First-principles data

When Cd5Ga3 in Pmmm (+3% biaxial strain in the (010) plane, other dimensions held) is calculated with GGA-PBEsol, the mean distance to the nearest neighbour is 3.053 Å, the shortest distance from Ga to its first shell of neighbours is 3.037 Å and the longest distance from Ga to its first shell of neighbours is 3.444 Å. When HgLi in No. 221 (cell parameters taken from LiMg) is calculated with GGA-PBEsol, the mean distance to the nearest neighbour is 2.952 Å and the mean distance from the Hg site to its 8 nearest neighbours is 2.952 Å. We ran GGA-PBEsol on Mo₂TiSi₆ in No. 21 (+3% [010]/[001] shear strain) and found that its mean distance to the nearest neighbour is 2.510 Å, its shortest distance from Mo to its first shell of neighbours is 2.531 Å and its longest distance from Mo to its first shell of neighbours is 2.724 Å. When TaPbO₃Se in No. 38 (cell parameters taken from PbRuO₃Se) is calculated with GGA-PBEsol, the mean distance to the nearest neighbour is 2.106 Å and the mean distance from the Ta site to its 4 nearest neighbours is 1.936 Å. We ran r2SCAN meta-GGA on AgKO in No. 139 (+4.5% [110]/[001] shear strain) and found that its mean distance to the nearest neighbour is 2.261 Å, its shortest distance from Ag to its first shell of neighbours is 2.052 Å and its longest distance from Ag to its first shell of neighbours is 2.052 Å. When a 2D sheet of NbLuS₆ (+3% in-plane uniaxial strain perpendicular to the shortest lattice vector, other dimensions fixed) is calculated with GGA-PBEsol, the mean distance to the nearest neighbour is 2.306 Å, the height between the outermost atoms is 6.066 Å, the shortest distance from Nb to its first shell of neighbours is 2.485 Å and the longest distance from Nb to its first shell of neighbours is 2.697 Å. We ran r2SCAN meta-GGA on AlIn₃Sc₂N₆ in No. 69 (+2.25% [010]/[001] shear strain) and found that its mean distance to the nearest neighbour is 2.191 Å, its shortest distance from In to its first shell of neighbours is 2.259 Å and its longest distance from In to its first shell of neighbours is 2.284 Å. We ran DFT-LDA on a 2D sheet of GeAs₂STe₃ and found that its mean distance to the nearest neighbour is 2.715 Å, its height between the outermost atoms is 9.771 Å, its lattice constant a is 3.906 Å and its mean distance from the As site to its first shell of neighbours is 2.758 Å. We ran GGA-PBE on a 2D sheet of ordered Sb₂Se₀.₅Te₂.₅ (+0.5% in-plane biaxial strain) and found that its mean distance to the nearest neighbour is 3.028 Å, its height between the outermost atoms is 7.371 Å, its shortest distance from Se to its first shell of neighbours is 3.062 Å and its longest distance from Se to its first shell of neighbours is 3.120 Å. When Ni3Cu3Sn2 in Pmm2 (+1% biaxial strain in the (001) plane, other dimensions held) is calculated with GGA-PBE, the mean distance to the nearest neighbour is 2.627 Å, the shortest distance from Cu to its first shell of neighbours is 2.563 Å and the longest distance from Cu to its first shell of neighbours is 2.894 Å. When white tin (elemental tin) (+3% biaxial (001) strain at constant perpendicular cell length) is calculated with GGA-PBE, the mean distance to the nearest neighbour is 3.160 Å, the shortest distance from Sn to its first shell of neighbours is 3.160 Å and the longest distance from Sn to its first shell of neighbours is 3.227 Å. We ran PBE+D3(BJ) on Sn₃S₄Se₂ in No. 164 (+1.5% biaxial (0001) strain at constant perpendicular cell length) and found that its mean distance to the nearest neighbour is 2.637 Å, its shortest distance from S to its first shell of neighbours is 2.614 Å and its longest distance from S to its first shell of neighbours is 2.618 Å.